Calculations on hexagonal Ca5Ir3S12 [P-62m] (+1.6% strain along [1-100], no Poisson relaxation) with MACE-MPA-0 (machine-learned potential) yield an elastic strain energy of 1.237 meV/atom and a uniaxial stress (tension positive) of 1.180 GPa.
With DFT-LDA, we obtain for rhombohedral SnPbAs2 [R3m] a volume of 24.3 Å3/atom.
Calculations on monoclinic ordered Ba0.5Sr0.5Sn2 [P2/m] with r²SCAN yield a ΔHf of -0.65 eV atom⁻¹.
Calculations on monoclinic Sr2RuAuZn6 [C2/m] with HSE (remark: doubtful) yield a ΔHf of -0.23 eV atom⁻¹.
With N12-SX, we obtain for K3NiO2 [P42/mnm] a calculated band gap of 3.04 eV.
With GGA-PBEsol, we obtain for rhombohedral Mg2Fe3Al [R-3m] a G_VRH of 61.56 GPa, a Young's modulus E in the Hill approximation of 154.1 GPa, an elastic stiffness constant C11 of 181.5 GPa, an elastic stiffness constant C12 of 70.87 GPa, an elastic stiffness constant C13 of 55.86 GPa and an elastic stiffness constant C33 of 203.3 GPa.
With HLE17, we obtain for monoclinic ordered Ga0.4Al0.6As0.2Sb0.8 [Cm] (-1% axial strain in the [010] direction) a harmonic average of the effective mass of holes over crystal directions of 0.135 m0.
With vdW-DF2, we obtain for rhombohedral COSe [R3m] a G_VRH of 3.96 GPa, a Young's modulus E in the Hill approximation of 10.15 GPa, an elastic stiffness constant C11 of 10.74 GPa, an elastic stiffness constant C12 of 4.79 GPa and an elastic stiffness constant C13 of 2.14 GPa.
Calculations on tetragonal Hf2Pt2GaBi [P-4m2] with r²SCAN (remark: doubtful) yield a me* of 0.77 m0.
With GGA-PBEsol, we obtain for trigonal LaLuO3 [P3m1] (+0.75% axial strain in the [11-20] direction) a me* of 1.07 m0.
Calculations on monoclinic Mn4Pd8MgGaBi2 [C2/m] with GGA-PBEsol yield a longitudinal sound velocity vl (polycrystalline) of 3.909 km/s, an aggregate shear-wave velocity VS of 1.490 km/s and a ΘD (elastic) of 200.0 K.
With HSE, we obtain for monoclinic Sr2Ca4SeTe5 [C2/m] (+2% axial strain in the [010] direction) (remark: doubtful) a me* of 0.35 m0.
With r²SCAN, we obtain for H4MnAs3NS6 [R3] (+0.75% biaxial strain in the (0001) plane) a net magnetic moment μ of 0.33 μB/atom.
Calculations on trigonal CaK2Se2 [P-3m1] with r²SCAN (remark: doubtful) yield a harmonic average of the effective mass of holes over crystal directions of 2.561 m0.
Calculations on rhombohedral CdZn5S6 [R3] (+4.5% strain along [11-20], no Poisson relaxation) with GGA-PBEsol yield a calculated lowest direct bandgap of 1.655 eV.
With rSCAN, we obtain for Sn3Ti2Se7Te3 [P3m1] a density of electronic states g(E) within roughly 0.4 eV on either side of the Fermi level of 0.342 states/eV per atom.
Calculations on monoclinic TeO2 [C2/c] (+4.5% shear deformation between [100] and [010]) with HSE06+BSE (remark: doubtful: the k-points may have missed a band edge, or a crossing of bands) yield a binding energy of the lowest zero-momentum exciton of 0.876 eV.
With HSE, we obtain for tetragonal HfTaAg [P4/nmm] a lowest q = 0 optical phonon frequency ν_opt (minus sign if imaginary) of 71.85 1/cm.
With BLYP, we obtain for LiHf2Cl6 [P-31m] (at 1 GPa) a calculated band gap of 0.00 eV.
With PET-OMat-S (machine-learned potential), we obtain for tetragonal MnNi2Sb [P4/mmm] a G_VRH of 46.43 GPa, a Young's modulus E in the Hill approximation of 118.7 GPa, an elastic stiffness constant C11 of 136.9 GPa, an elastic stiffness constant C12 of 31.59 GPa, an elastic stiffness constant C13 of 85.60 GPa and an elastic stiffness constant C33 of 164.6 GPa.
With r²SCAN, we obtain for tetragonal AgPd5AlGa [I4mm] a ΔHf of -0.54 eV atom⁻¹.
With r2SCAN+rVV10, we obtain for orthorhombic CrMn3Ni2 [Amm2] (under biaxial strain of +2.4% in the (001) plane) a density of electronic states g(E) within roughly 0.2 eV on either side of the Fermi level of 1.321 states/eV per atom, an elastic strain energy of 16.71 meV/atom and a mean in-plane stress σ∥ (positive = tensile) of 10.19 GPa.
With rMS-RPBEl, we obtain for tetragonal Cu2PdAuSn2 [P4/nmm] (remark: doubtful: it includes the strain energy of another functional's geometry) a ΔHf of -0.22 eV atom⁻¹.
Calculations on Cu4Ni2SiGeO10 [Cm] (+2.25% uniaxial strain along [001]) with PET-OMat-S (machine-learned potential) yield a volume of 11.9 Å3/atom.